Q: What does r2SCAN+rVV10 give for TlSbCl4 [P21/c]?
A: The formation energy is -1.14 eV per atom.

Q: What does r2SCAN give for TiGaSi [No. 63]?
A: The formation energy is -0.51 eV per atom.

Task: estimate the r2SCAN result for monoclinic Cd<sub>3</sub>TeO<sub>6</sub>.
Answer: formation energy -1.31 eV per atom

Q: What does r2SCANh give for ordered Ba<sub>0.875</sub>Sr<sub>0.125</sub>SnO<sub>2</sub> [No. 1]?
A: The formation energy is -2.18 eV per atom.